Calculated properties

Within DFT (r2SCAN), GeNb2O6 (R3) is found to have a main Raman peak position of 670 cm^-1, a percentage of the total Raman spectral area in the strongest line of 39, a Raman efficiency dS/dΩ of the most intense line of 2300 ×10⁻⁹ per cm per sr, a spectrally integrated Raman efficiency (all bands) of 6000 ×10⁻⁹ per cm per sr and an orientationally averaged clamped-ion permittivity of 5.21.
Within r2SCAN+U and HSE06, FeScF6 (R-3) is found to have a static dielectric constant ε0 of 8.0.
Within DFT (r2SCAN), alpha-Dy2S3 is found to have a Dy–S nearest-neighbor distance of 2.74 Å.
B2 SrTe was studied in r2SCAN and r2SCAN+rVV10, where its high-frequency dielectric constant ε∞ equals 6.88, its ionic permittivity equals 16.8, its index of refraction (n) equals 2.62, its optical anisotropy Δn equals 0.000, its normal-incidence reflectance below the band gap equals 0.201 and its electronic part of the polarisability (αel) equals 10.5 Å³ per formula unit. Measurements on SrTe (Fm-3m) find a refractive index of 2.408 (at 589 nm).
Within r2SCAN+rVV10, AgCd2InSe4 (I-42m) (at 300 K) is found to have a phonon thermal conductivity (κph) of 1.4 W/mK, a lattice thermal conductivity without isotope scattering of 1.4 W/mK, a κL at 100 nm grain size of 0.98 W/mK, a lattice contribution to the thermal diffusivity of 1.0 mm²/s, a CV of 1.43 MJ/(m³ K) and a mode-heat-capacity-weighted average anharmonic linewidth as a percentage of frequency of 3.7.
Holes in Ba3Hf2TiO9 (P-3m1) was studied in HSE06+SOC, where its Seebeck coefficient α for a doping density of 1e+18/cm³ at 900 K equals 848 μV/K, its Seebeck coefficient α for a doping density of 1e+19/cm³ at 900 K equals 650 μV/K, its Seebeck coefficient α for a doping density of 1e+20/cm³ at 900 K equals 452 μV/K and its Seebeck coefficient α for a doping density of 1e+21/cm³ at 900 K equals 254 μV/K.
Within r2SCAN+U, Ba2Co2ClF7 (P21/m, monoclinic) is found to have an rms vibrational amplitude of Ba in the a direction at 298 K of 0.108 Å, a root-mean-square displacement of barium atoms along b at 298 K of 0.094 Å, a r.m.s. amplitude of thermal vibration of Ba along the c-axis at T = 298 K of 0.091 Å, an rms vibrational amplitude of Co in the a direction at 298 K of 0.091 Å, a root-mean-square displacement of cobalt atoms along b at 298 K of 0.084 Å and a r.m.s. amplitude of thermal vibration of Co along the c-axis at T = 298 K of 0.088 Å.
Within HSE06+SOC, valence-band holes in sperrylite (PtAs2) is found to have a highest power factor normalised by the relaxation time at 300 K of 26 ×10¹⁰ W/(m K² s), a highest power factor normalised by the relaxation time at 600 K of 76 ×10¹⁰ W/(m K² s) and a highest power factor normalised by the relaxation time at 900 K of 130 ×10¹⁰ W/(m K² s).
Holes in SrAg2Se2 (P-3m1) was studied in r2SCAN+SOC (remark: The undoped crystal's own electrons and holes change the coefficient by 10 μV/K or more up to 10¹⁸ per cm³ at 900 K, and the second set's often at heavier doping and lower temperature too. Those values hang on the gap, and on giving electrons and holes the same relaxation time. r2SCAN usually makes a gap too narrow. HSE06 gives these bands a gap of 1.39 eV), where its Seebeck coefficient α for a doping density of 1e+18/cm³ at 300 K equals 444 μV/K, its Seebeck coefficient α for a doping density of 1e+19/cm³ at 300 K equals 264 μV/K, its Seebeck coefficient α for a doping density of 1e+20/cm³ at 300 K equals 152 μV/K and its Seebeck coefficient α for a doping density of 1e+21/cm³ at 300 K equals 64 μV/K.
CaMn2F6 (P42/mnm, tetragonal) was studied in r2SCAN+U, where its r.m.s. amplitude of thermal vibration of Ca along the c-axis at T = 298 K equals 0.087 Å, its u_rms,⊥c(Ca, 298 K) equals 0.109 Å, its r.m.s. amplitude of thermal vibration of Mn along the c-axis at T = 298 K equals 0.084 Å, its u_rms,⊥c(Mn, 298 K) equals 0.100 Å, its r.m.s. amplitude of thermal vibration of F along the c-axis at T = 298 K equals 0.109 Å and its u_rms,⊥c(F, 298 K) equals 0.139 Å.
N-type conduction in Ba2TeSe3 (Immm, orthorhombic) was studied in r2SCAN+SOC (remark: The undoped crystal's own electrons and holes change the coefficient by 10 μV/K or more up to 10²¹ per cm³ at 300 K, up to 10²¹ at 600 K and up to 10²¹ at 900 K, and the second set's often at heavier doping and lower temperature too. Those values, of which some even have their sign reversed, hang on the overlap, and on giving electrons and holes the same relaxation time. r2SCAN can close a real gap. HSE06 gives these bands no gap), where its highest power factor normalised by the relaxation time at 300 K equals 2.7 ×10¹⁰ W/(m K² s), its highest power factor normalised by the relaxation time at 600 K equals 0.055 ×10¹⁰ W/(m K² s) and its highest power factor normalised by the relaxation time at 900 K equals 0.32 ×10¹⁰ W/(m K² s).
Zn2GaPN4 (I-4, tetragonal) (at 600 K) was studied in DFT (r2SCAN), where its κph ∥ a equals 18 W/mK, its lattice thermal conductivity along [010] equals 18 W/mK and its lattice thermal conductivity along [001] equals 19 W/mK.